According to r2SCAN, Gd$_3$CuSnS$_7$ (No. 173) has a C11 of 113 GPa, a C12 of 38.0 GPa, a C13 of 48.5 GPa, a C33 of 70.6 GPa and a C44 of 32.1 GPa.

According to r2SCAN+rVV10, Sr$_2$SnBi$_2$ (No. 71) has a C44 of 13.9 GPa, a C55 of 25.7 GPa and a C66 of 28.3 GPa.